{"formula": "ferroelectric orthorhombic hafnium dioxide", "case": "defect pair of tantalum on the hafnium site and scandium on the hafnium site (Ta(Hf)–Sc(Hf)), charge +1, spin 1/2, about C1 symmetry, nucleus: Ta with 7 O at 1.89 to 2.21 Å, part of the defect, 3.48 Å from the atom with the most spin", "xc": "DFT-HSE06", "remark": "transition-metal guests' couplings missed their lab check; the electron may be partly the host's own; the isotropic part lacks core polarization; in a test radical the isotropic part was over 25% off the all-electron value", "axial ¹⁸¹Ta hyperfine coupling b (A∥ = a + 2b) [MHz]": 0.13}
{"formula": "diamond-cubic Ge", "sg": "Fd-3m", "case": "Ta on Ge's site, at the measured lattice, charge -1, spin 1, about Td symmetry, nucleus: Ta with 4 Ge at 2.52 Å, part of the defect and with the most spin", "xc": "DD-PBE0 on HSE06 geometries", "remark": "transition-metal guests' couplings missed their lab check; the orbital term is left out, and may be large; the isotropic part lacks core polarization", "axial ¹⁸¹Ta hyperfine coupling b (A∥ = a + 2b) [MHz]": 0.00}
{"formula": "monoclinic zirconium oxide", "sg": "P21/c", "case": "defect pair of yttrium on the zirconium site and tantalum on the zirconium site (Y(Zr)–Ta(Zr)), charge -1, spin 1/2, about C1 symmetry, nucleus: Ta with 7 O at 2.01 to 2.24 Å, part of the defect and with the most spin", "xc": "DD-PBE0 on HSE06 geometries", "remark": "transition-metal guests' couplings missed their lab check; the orbital term is left out, and may be large; the isotropic part lacks core polarization", "axial ¹⁸¹Ta hyperfine coupling b (A∥ = a + 2b) [MHz]": -64.1}